Formula; Space group; System; Method; Remark; Result
Nb2TiVO8; Cmmm; (100) surface, 9.9 Å film; r2SCAN meta-GGA; -; "average nearest-neighbor distance ⟨d_NN⟩ 1.918 angstrom; slab thickness between the outermost nuclei 8.978 angstrom; shortest interatomic contact 1.787 angstrom"
Sn2Al3CoSc3; P31m, No. 157; In-for-Al substitution (In_Al), sublattice concentration 1/9; optB88-vdW; doubtful: it includes the strain energy of another functional's geometry; substitution energy 0.71 eV
NiAs-type IrSb; -; (11-20)-oriented surface, film 12.0 angstroms in thickness; PET-MAD-S 1.6 (machine-learned potential); -; surface formation energy 1.24 J/m2
LaCuIn3; Fmm2; -; PET-OMAD-S (machine-learned potential); -; bulk modulus B 65 GPa
NbRb2SeCl5; I4mm, No. 107; W-for-Nb substitution (W_Nb), sublattice concentration 1/4; HSE06 hybrid DFT; -; "calculated ε(lowest unoccupied) − ε(highest occupied) 1.853 eV; net spin magnetisation per cell 1 Bohr magnetons; max. atomic spin moment m_s 0.905 Bohr magnetons"
AgTeI; C2/m; (110) surface, 11.7 Å film; DFT (PBEsol); -; surface formation energy 0.32 J/m2
LaLi4Sb3O8; I4mm, No. 107; -; r2SCAN meta-GGA; -; m_e* 0.23 m0
double perovskite RhZnLa2O6; -; (010)-oriented surface, film 11.3 angstroms in thickness; HSE06 hybrid DFT; doubtful: this k-mesh is coarse for a metal; EA 4.73 eV
InGaF6; P-31c; neutral F vacancy, 48-atom cell, from the pure elements; DFT (PBEsol); -; E_form 4.89 eV
Au2PdSn; I-4m2; (100) surface, 8.2 Å film; MACE-MPA-0 (machine-learned potential); -; surface formation energy 0.75 J/m2
strontium mononitride (SrN); C2/m, No. 12; (001)-oriented surface, film 13.3 angstroms in thickness; r2SCAN meta-GGA; -; surface formation energy 0.58 J/m2
Zn2NBr; Pna21; (100) surface, 15.5 Å film; DFT-LDA; doubtful: it includes the strain energy of another functional's geometry; surface formation energy 0.78 J/m2
Sb2Te2Se3; C2/m, No. 12; -; rev-vdW-DF2; doubtful; mean atomic volume 30.9 Å3/atom
vacancy-ordered double perovskite rubidium hexachlorozirconate; Fm-3m, No. 225; (111)-oriented surface, film 11.7 angstroms in thickness; BEEF-vdW; -; valence band maximum below the vacuum level 7.27 eV
Ir3Fe2; R-3m, No. 166; (10-11)-oriented surface, film 9.2 angstroms in thickness; DFT (PBEsol); -; surface formation energy 3.04 J/m2
Pt3Cs2Te4; Fmmm, No. 69; neutral Cs vacancy (V_Cs), vs. pure elements, 36 atoms/cell; r2SCAN meta-GGA; -; E_form 2.55 eV
CdPb4S5; Immm, No. 71; (010)-oriented surface, film 11.7 angstroms in thickness; DFT-LDA; -; EA 3.52 eV
Cu3Ag17; P1, No. 1; Cd-for-Ag substitution (Cd_Ag) (site 13 of 17), sublattice concentration 1/34; HSE06 hybrid DFT; -; electronic density of states near the Fermi level (within about 0.4 eV) 0.223 states/eV per atom
Ag2CuAu9; Cmmm, No. 65; -; DFT (PBEsol); -; "polycrystalline P-wave velocity 3.459 km s⁻¹; speed of sound (shear waves, polycrystal) 1.343 km s⁻¹; θ_D from elastic constants 178.1 K"
Zn2Au3Cu3Y8; I4/mmm, No. 139; -; MACE-MPA-0 (machine-learned potential); -; bulk modulus B 71 GPa
Sn2SrTe3; Immm, No. 71; (100)-oriented surface, film 9.1 angstroms in thickness; HSE06 hybrid DFT; -; EA 3.03 eV
Ni2TbB2C; I4/mmm, No. 139; -; PBEsol+SOC; -; magnetization M 0.96 μB per atom
In3Ti2; P4/m, No. 83; (100)-oriented surface, film 10.1 angstroms in thickness; DFT-LDA; -; WF 4.06 eV
Rh5AgSe8; I-4m2, No. 119; -; r2SCAN meta-GGA; -; "lattice parameter a 7.385 angstrom; unit cell dimension c 10.44 angstrom"
CoW; P63/mmc, No. 194; Ni-for-Co substitution (Ni_Co), sublattice concentration 1/18; MACE-MPA-0 (machine-learned potential); -; substitution energy -0.01 eV
SnPtRh2; P4/mmm, No. 123; -; DFT (PBEsol); -; electronic density of states near the Fermi level (within about 0.4 eV) 0.839 states/eV per atom
Sc5SeS5; C2/m; (100) surface, 5.5 Å film; r2SCAN meta-GGA; -; surface formation energy 1.64 J/m2
Al2ScSi; I-4m2, No. 119; neutral Al on the Si site (Al_Si), calculated in a cell of 36 atoms; r2SCAN meta-GGA; -; "average outward breathing displacement of the defect's nearest neighbours -0.001 angstrom; max. displacement of host atoms 0.078 angstrom"
Y2Mg6Ca; P6/mmm, No. 191; (10-10)-oriented surface, film 15.6 angstroms in thickness; DFT (PBEsol); -; surface formation energy 0.93 J/m2
Co4ZnAl5; P4/mmm; -; DFT (PBEsol); -; calculated bandgap energy 0.00 eV
Ga4PAsSb2; Pmm2; -; HSE06 hybrid DFT; -; "calculated width of the largest electronic gap close to E_F 0.730 eV; calculated ε(lowest unoccupied) − ε(highest occupied) 0.730 eV"
Fe2TiBa3O9; P-3m1, No. 164; neutral Fe vacancy (V_Fe), calculated in a cell of 30 atoms; DFT (PBEsol); -; calculated ε(lowest unoccupied) − ε(highest occupied) 0.000 eV